Computed values

gas-phase reaction SiEt4 → SiHEt3 + C2H4 by transition-state theory on PBE0-D3(BJ) (remark: not checked against measurements) -> log10 of the high-pressure rate constant in s⁻¹ (200 °C) -25.7, log10 of the high-pressure rate constant in s⁻¹ (300 °C) -18.7, log10 of the high-pressure rate constant in s⁻¹ (400 °C) -13.9
Cl-terminated Si(111), reaction SiCl2(g) + Cl* → SiCl3* (insertion in a surface bond) at a surface Si atom, slab model with a 1.15 nm² lateral cell by HSE06-D3(BJ)//r2SCAN+rVV10 with a CCSD(T) cluster correction (remark: not checked against measurements) -> activation barrier (from the adsorbed state) 1.12 eV, transition-state energy (relative to the separated reactants) 0.79 eV, reverse barrier 1.61 eV, overall barrier (largest rise from any state to a later one) 1.12 eV
a-SiO₂ with a surface OH coverage of 4.1 per nm², reaction O-H* + HfCp(OMe)3 → O-Hf(C5H5)(OMe)2* + MeOH (HfCp(OMe)3 = (cyclopentadienyl)trimethoxohafnium) at a full inhibitor layer of (dimethylamino)trimethylsilane (bound by SiMe3(NMe2) + H* → SiC3H9* + C2H7N; 2.8 per nm²), 1.45 nm² of surface per supercell by HSE06-D3(BJ)//r2SCAN+rVV10 (remark: not checked against measurements; one patch of a glass that a learned potential made; the slab has a lower form) -> transition-state energy (relative to the separated reactants) 0.76 eV, activation barrier (from the adsorbed state) 1.52 eV, shift of the transition-state energy by the inhibitor (inhibited less uninhibited surface, each at its best site) 1.92 eV, reaction energy (from the separated reactants to the adsorbed products) 0.65 eV, reaction energy (from the separated reactants to the separated products) 0.81 eV
the reaction TiCl2* + H* → TiCl* + HCl* on Si-terminated C54-TiSi2(111) by harmonic transition-state theory on RPBE//rev-vdW-DF2 -> log10 of the forward rate constant in s⁻¹ (200 °C, per site at unit coverages) 0.0, log10 of the forward rate constant in s⁻¹ (300 °C, per site at unit coverages) 2.3, log10 of the forward rate constant in s⁻¹ (400 °C, per site at unit coverages) 3.9, log10 of the backward rate constant in s⁻¹ (300 °C, per site at unit coverages) 8.5